Simulation summary

At the r2SCAN+rVV10 level, O6Pd2SeTe (space group Pm) shows an atomic volume of 15.1 Å³/atom.
According to r2SCAN+rVV10, GaAl5Sb6 (gallium aluminum antimonide) (space group P31m) has an atomic volume of 29.1 Å³/atom.
According to PBEsol, AsSc3Te (space group Pnma) has an atomic volume of 21.4 Å³/atom.
At the r2SCAN+U level, Mn5Ti(PO4)6 (space group P1) shows an atomic volume of 12.2 Å³/atom.
According to HSE06+D3, CoN2Si (space group I-42d) has an atomic volume of 10.1 Å³/atom.
According to r2SCAN+rVV10, Bi6C14CsK (space group P6) has an atomic volume of 21.6 Å³/atom.
According to LDA, Sc4Hf11NbN16 (scandium hafnium niobium nitride) (space group P4/mmm) has an atomic volume of 11.0 Å³/atom.
At the r2SCAN level, BeCu2S4Si (space group I-42m) shows an atomic volume of 16.6 Å³/atom.
According to rev-vdW-DF2, I2TeZr2 (space group R3m) has an atomic volume of 28.0 Å³/atom.
According to r2SCAN, WNi6Sn intermetallic (space group Pmmn) has an atomic volume of 12.1 Å³/atom.
At the r2SCAN level, Co5Ge (space group Cmme) shows an atomic volume of 11.3 Å³/atom.
At the r2SCANh level, Bi4Ge5O18Pb (space group P1) shows an atomic volume of 15.2 Å³/atom.